HSE06 predicts that wurtzite Ga0.75Sc0.25N with O on 6.25% of the anion sites and compensating vacancies on 2.08% of the cation sites (stress-free, one quasi-random Ga35Sc12N45O3 cell) (remark: not checked against measurements) has a lattice parameter a of 3.274 Å and a c-axis lattice parameter of 5.200 Å.
r2SCAN+rVV10 gives zinc-blende GaN co-doped with 4.17% Be on the cation sublattice and 4.17% O on the anion sublattice (zero external stress, random alloy modelled by one Ga$_{46}$Be$_2$N$_{46}$O$_2$ SQS) (remark: not checked against measurements) a lattice parameter a of 4.470 Å.